Simulation summary

4H-silicon carbide [P63mc, hexagonal], starting from the P63mc structure / DFT-PBE / energy relative to the R3m phase -0.15 meV per atom